Simulation summary

Cr2 V1 W1 (F$\bar{4}$3m) / r2SCAN meta-GGA / E$_{f}$: 0.10 eV per atom
As4 Ba1 K5 Nb1 (Cc) / r2SCAN+rVV10 / E$_{f}$: -0.80 eV per atom
Ba2 Ca1 Co1 F14 Fe2 (C2/c) / r2SCAN+U / E$_{f}$: -3.35 eV per atom
C3H8AgN5O2 (P21, #4) / r2SCAN+rVV10 / E$_{f}$: -0.25 eV per atom
Au3 Cl8 K3 (C2/c) / r2SCAN+rVV10 / E$_{f}$: -1.26 eV per atom
Pb1 Y1 Zr2 (Cmcm) / r2SCAN meta-GGA / E$_{f}$: -0.45 eV per atom
La3 Pa1 S7 (Cmcm) / r2SCAN+rVV10 / E$_{f}$: -2.27 eV per atom
La3 Rh3 Zn1 (Cmcm) / r2SCAN meta-GGA / E$_{f}$: -0.73 eV per atom
Ga2 Ru1 Y2 (C2/m) / r2SCAN meta-GGA / E$_{f}$: -0.66 eV per atom
Cr1 O6 Ta2 (P$\bar{1}$) / r2SCAN+U / E$_{f}$: -2.91 eV per atom
Ga1 La6 Ni2 (Immm) / r2SCAN meta-GGA / E$_{f}$: -0.29 eV per atom
Ca1 O7 Si2 Th1 (C2) / r2SCAN meta-GGA / E$_{f}$: -3.42 eV per atom
Li1 Rb1 Se3 Zr1 (P2$_{1}$/m) / r2SCAN+rVV10 / E$_{f}$: -1.57 eV per atom
Nd2RuOsP2O2 (P-4m2) / r2SCAN meta-GGA / E$_{f}$: -2.10 eV per atom
C$_{4}$H$_{2}$OS$_{4}$ (P2$_{1}$/c) / r2SCAN+rVV10 / E$_{f}$: -0.01 eV per atom
Pt1 Rh2 Te2 (Ibam) / r2SCAN meta-GGA / E$_{f}$: -0.26 eV per atom